First-principles data

According to LAK on r2SCAN geometries, an O atom (bonded to 1 In and 3 Zn at 2.00 to 2.14 Å) in underdense amorphous InGaZnO₄ of density 5.53 g/cm³ (no defects, quench #1) (remark: such values missed their lab check; a learned potential made the glass) has an electric quadrupole coupling constant C_Q of the O-17 nucleus of 2.87 MHz.